DFT results

amorphous SiO2 with 4.1 Si-CH3 per nm², C atom (in a molecule with no bond to the surface; bonded to H, 2 C and Zr; one of 5 alike) of intact adsorbed ZrCp(NMe2)3, coverage 0.69 per nm² by PBEsol ΔSCF on r2SCAN+rVV10 geometries (remark: its lab check passed, but had no case like this; one small patch, and a learned potential made the glass) -> core-level C 1s binding energy (from the vacuum level of the adsorbate-free surface, calibrated to one measured line) 289.03 eV
clean TiC(100) surface by RPBE ΔSCF on r2SCAN+rVV10 geometries (remark: its lab check passed, but had no case like this) -> core-level C 1s binding energy (interior line, in the bulk, from the Fermi level, calibrated to one measured line) 281.82 eV
Mo(110), with half a layer of O in threefold hollows (2×1), C atom (bonded to 3 C) of intact adsorbed benzaldehyde, coverage 0.89 per nm² by r2SCAN ΔSCF on r2SCAN+rVV10 geometries (remark: its lab check passed, but had no case like this) -> core-level C 1s binding energy (from the Fermi level, calibrated to one measured line) 284.08 eV
bare C54-TiSi2(001), C atom (bonded to 3 H and C, and to Ti of the surface) of intact adsorbed C2H6, coverage 0.64 per nm² by PBEsol ΔSCF on r2SCAN+rVV10 geometries (remark: its lab check passed, but had no case like this; the thin slab distorts; the surface is metastable, as it has a lower form) -> core-level C 1s binding energy (from the Fermi level, calibrated to one measured line) 285.29 eV